Compound  Space group  Case  Method  Remark  M_tot per cell [μB]  Maximum local spin moment [μB]
CsB3H8  Cmcm  neutral H interstitial, 72-atom cell  WC  -  1  0.082
Sr2ScRuO6  R-3  neutral Li at an interstitial site, calculated in a cell of 30 atoms  r2SCAN  not the ground state  8  1.624
Bi2Sb4S4Te5  -  Ge replacing Bi (next to 2 S and 4 Te) in a sheet, 1/4 substitution  LDA  doubtful  0.026  0.003
Ga3Al5PAs7  Pm  neutral As monovacancy (site 7 of 7), calculated in a cell of 32 atoms  vdW-DF-cx  doubtful: the moment doesn't fit the electron count, so bands are partly filled on this k-mesh  0.591  0.100
CsMnBiCl6  P312  neutral Cl interstitial, 27-atom cell  rVV10+U  -  14  4.599
hafnium trisulphide (HfS3)  P21/m  vanadium replacing Hf, 1/8 substitution  rVV10  -  1  1.022
Ca2MnBr6  -  neutral Br monovacancy (next to 3 Ca) in a sheet, calculated in a cell of 27 atoms  MS1  -  14  4.346
Cd4Se3Te  P-4m2  Bi replacing Se (site 2 of 2), 1/12 substitution  PBEsol+D3(BJ)  doubtful  0.333  0.157